DFT results

partially F-substituted Si(100)-(2×1) with one OH and one H per dimer and all OH on the same side of the row, 3.4 OH nm⁻² exchanged for F, removal of one surface atom as SiF(g), simulation cell with a 1.18 nm² cross-section parallel to the surface
functional: r2SCAN+rVV10
remark: not checked against measurements; an upper bound
energy cost of removal at the easiest site found, with any ligands abstracted from the surface: 6.25 eV